We ran DFT (r2SCAN) on Mg3Au4Al4 (space group Immm, orthorhombic) and found that its PDOS(EF) of gold 5d orbitals per eV per atom of Au is 0.061 and its PDOS(EF) of aluminum 3p orbitals per eV per atom of Al is 0.43.

When LaPt2Ge3 (space group I4/mmm, tetragonal) is calculated with DFT (r2SCAN), the Ge 4s PDOS per atom integrated over occupied states is 1.4, the occupied Ge 4s band center relative to the Fermi level is -8.96 eV, the Ge 4p PDOS per atom integrated over occupied states is 2.7 and the occupied Ge 4p band center relative to the Fermi level is -3.65 eV.

When Cu3Ag (space group C2/m) is calculated with DFT (r2SCAN), the density of states at the Fermi level is 0.29 per eV per atom.

We ran r2SCAN+rVV10 on Ba2BeAs2 (space group Ibam, orthorhombic) and found that its 11 component of the elastic stiffness tensor in Voigt notation is 79.0 GPa, its 12 component of the elastic stiffness tensor in Voigt notation is 22.2 GPa, its 13 component of the elastic stiffness tensor in Voigt notation is 19.6 GPa, its 22 component of the elastic stiffness tensor in Voigt notation is 87.6 GPa, its 23 component of the elastic stiffness tensor in Voigt notation is 13.9 GPa and its 33 component of the elastic stiffness tensor in Voigt notation is 103 GPa.

When Cu2Au6Zn (space group C2/m, monoclinic) is calculated with DFT (r2SCAN), the average imaginary part of the interband relative permittivity (800–2500 nm) is 33.

When Hf2Rh3Ir3 (space group Pmmm, orthorhombic) is calculated with DFT (r2SCAN), the Hf 5d PDOS per atom integrated over occupied states is 3.0, the occupied Hf 5d band center relative to the Fermi level is -3.09 eV, the Rh 4d PDOS per atom integrated over occupied states is 8.2, the occupied Rh 4d band center relative to the Fermi level is -2.70 eV, the Ir 5d PDOS per atom integrated over occupied states is 7.9 and the occupied Ir 5d band center relative to the Fermi level is -2.96 eV.

When Ba2RhIrN2 (space group Pmmm, orthorhombic) is calculated with DFT (r2SCAN), the density of states at the Fermi level is 0.35 per eV per atom.

We ran DFT (r2SCAN) on Pr2SmN3 (space group P-3m1, trigonal) and found that its formation energy is -1.57 eV/atom.